HSE06-D3(BJ)//r2SCAN+rVV10 run on α-AlF₃(011̄2), five-coordinated site, ligand transfer F* + SiBr4 → Br* + SiFBr3, which hands Br to a top Al atom (originally bonded to 5 F), surface unit cell of 1.92 nm² (remark: not checked against measurements) finished: energy of the most strongly bound state found (relative to the separated reactants) = -1.21 eV
RPBE//r2SCAN+rVV10 run on amorphous HfOF2, ligand transfer F* + SiHCl(CH3)2 → Cl* + SiHF(CH3)2, which hands Cl to a top Hf atom (originally bonded to 6 F), 1.39 nm² cell (remark: not checked against measurements; one site of one small amorphous model) finished: energy of the most strongly bound state found (relative to the separated reactants) = -0.21 eV, reaction energy (from the most strongly bound state found to the separated products) = 0.18 eV
r2SCAN+rVV10 run on fluorinated beta-Ga₂O₃(010), 11.6 F/nm², ligand transfer F* + PCl3 → Cl* + PFCl2, which hands Cl to a top Ga atom (originally bonded to 3 F and 2 O), surface unit cell of 1.37 nm² (remark: not checked against measurements; the surface is metastable, as it has a lower form) finished: energy of the most strongly bound state found (relative to the separated reactants) = -1.42 eV, reaction energy (from the most strongly bound state found to the separated products) = 0.73 eV
rev-vdW-DF2//r2SCAN+rVV10 run on AlOF in the amorphous phase, ligand transfer F* + AlCl(CH3)2 → Cl* + AlF(CH3)2, which hands Cl to a top Al atom (originally bonded to 4 F and 2 O), surface unit cell of 1.39 nm² (remark: not checked against measurements; one site of one small amorphous model; the starting site has a lower form) finished: energy of the most strongly bound state found (relative to the separated reactants) = -1.85 eV, reaction energy (from the most strongly bound state found to the separated products) = 2.11 eV
rev-vdW-DF2//r2SCAN+rVV10 run on fluorinated α-Al2O3(0001), with 10.2 F per nm², ligand transfer F* + Sn(acac)2 → acac* + SnF(acac), which hands acac to a top Al atom (originally bonded to 2 O and 2 F), 1.37 nm² cell (remark: not checked against measurements; the starting site has a lower form) finished: energy of the most strongly bound state found (relative to the separated reactants) = -2.99 eV, reaction energy (from the most strongly bound state found to the separated products) = 1.65 eV
RPBE//r2SCAN+rVV10 run on F-terminated wurtzite ZnO(101̄0) with 11.9 F/nm², ligand transfer F* + Al(CH3)3 → CH3* + AlF(CH3)2, which hands CH3 to a top Zn atom (originally bonded to 4 F and 1 O; already with 1 CH3 in place of as many F; already 4.5 Å from its original site), surface unit cell of 1.34 nm² (remark: not checked against measurements; the surface is metastable, as it has a lower form) finished: energy of the most strongly bound state found (relative to the separated reactants) = -1.14 eV, reaction energy (from the most strongly bound state found to the separated products) = 0.86 eV
rev-vdW-DF2//r2SCAN+rVV10 run on LaF3(0001), ligand transfer F* + GaCl3 → Cl* + GaFCl2, which hands Cl to a top La atom (originally bonded to 9 F), 1.33 nm² cell (remark: not checked against measurements) finished: energy of the most strongly bound state found (relative to the separated reactants) = -1.48 eV, reaction energy (from the most strongly bound state found to the separated products) = 1.72 eV
r2SCAN+rVV10 run on CdF₂(111), ligand transfer F* + AlCl(CH3)2 → Cl* + AlF(CH3)2, which hands Cl to a top Cd atom (originally bonded to 7 F), surface unit cell of 1.50 nm² (remark: not checked against measurements) finished: energy of the most strongly bound state found (relative to the separated reactants) = -3.02 eV, reaction energy (from the most strongly bound state found to the separated products) = 2.04 eV
HSE06-D3(BJ)//r2SCAN+rVV10 run on ZnF₂(110), ligand transfer F* + BBr3 → Br* + BFBr2, which hands Br to a top Zn atom (originally bonded to 5 F), surface unit cell of 1.65 nm² (remark: not checked against measurements) finished: energy of the most strongly bound state found (relative to the separated reactants) = -2.08 eV